{"formula": "Pd12Cu3Ga", "sg": "P4/mmm, No. 123", "xc": "r2SCAN meta-GGA", "formation energy [eV/atom]": -0.16}
{"formula": "IrNb4S8", "sg": "P6_3/mmc, No. 194", "xc": "r2SCAN meta-GGA", "real part of the dielectric constant at a wavelength of 633 nm": 12, "imaginary relative permittivity (2nk) at 633 nm": 8.9}
{"formula": "K4Pa3UN8", "sg": "R-3m, No. 166", "xc": "r2SCAN meta-GGA", "NN U–N separation [Å]": 2.29, "NN Pa–N separation [Å]": 2.31, "NN K–N separation [Å]": 2.99}
{"formula": "Sc2Ru2Ga", "sg": "Immm", "xc": "r2SCAN meta-GGA", "Vzz(Sc) [×10²¹ V/m²]": -3.59, "EFG asymmetry (Sc)": 0.18, "abs(CQ) for Sc [MHz]": 19.1, "highest zero-field quadrupole resonance frequency of the Sc nuclei [MHz]": 4.07, "Vzz(Ru) [×10²¹ V/m²]": -9.12, "EFG asymmetry (Ru)": 0.31}
{"formula": "LaRhAuGa2", "sg": "P4/nmm", "xc": "r2SCAN meta-GGA", "NN Rh–Ga separation [Å]": 2.45, "NN Au–Ga separation [Å]": 2.65, "NN La–Ga separation [Å]": 3.33}
{"formula": "Sr2YbReO6", "sg": "Fm-3m, No. 225", "xc": "r2SCAN meta-GGA", "absorption cross section per unit volume of a small sphere in water from 400 to 700 nm [μm²/μm³]": 4.2, "absorption cross section per unit volume of a small sphere in water from 700 to 1350 nm [μm²/μm³]": 13}
{"formula": "MgCrF5", "sg": "Immm, No. 71", "xc": "r2SCAN+U", "electron effective mass [m_0]": 1.40}
{"formula": "KNa2TiCl6", "sg": "P1, No. 1", "xc": "r2SCAN+U+rVV10", "Curie–Weiss temperature [K]": 0.62}
{"formula": "RuRh3Pt4", "sg": "C2/m, No. 12", "xc": "r2SCAN meta-GGA", "stiffness matrix element C46 [GPa]": -25.3}
{"formula": "YScZn", "sg": "P6_3/mmc, No. 194", "xc": "r2SCAN meta-GGA", "volume [Å³/atom]": 22.9}
{"formula": "K4CdZnGe2", "sg": "C2/m, No. 12", "xc": "r2SCAN meta-GGA", "average atomic basin volume of potassium from Bader analysis [Å3]": 25.0, "average atomic basin volume of cadmium from Bader analysis [Å3]": 36.3, "average atomic basin volume of zinc from Bader analysis [Å3]": 29.9, "average atomic basin volume of germanium from Bader analysis [Å3]": 46.1}
{"formula": "C9H8BrIOSe", "sg": "P2_1, No. 4", "xc": "r2SCAN+rVV10", "formation energy [eV/atom]": -0.01}
{"formula": "RbCr2Cl6", "sg": "P-31m, No. 162", "xc": "r2SCAN+U+rVV10", "magnetization [T]": 0.33}
{"formula": "UNiPN", "sg": "P4/nmm", "xc": "HSE06 hybrid DFT", "theoretical electronic band gap [eV]": 0.00}
{"formula": "RbY2InS4", "sg": "P-6m2, No. 187", "xc": "r2SCAN+rVV10", "electron effective mass [m_0]": 0.91}
{"formula": "LuNi2 Laves phase", "sg": "Fd-3m", "xc": "r2SCAN meta-GGA", "DOS(EF) [per eV per atom]": 0.57}